| Formula | Symmetry | Functional | Remark | Mixing enthalpy with respect to P-6m2 ScAgGa and P-6m2 ScAgAl [meV atom⁻¹] |
|---|---|---|---|---|
| Sc2Ag2AlGa | Amm2 | r2SCAN+rVV10 | doubtful: the cell and its end members may not have kept one structure | -1.051 |